With PBEsol, we obtain for tantalum substituting for tungsten (Ta_{W}) (site 2 of 3) in V6W5Mo [C2/m] (site fraction 1/10) a density of electronic states g(E) within roughly 0.4 eV on either side of the Fermi level of 0.938 states/eV per atom.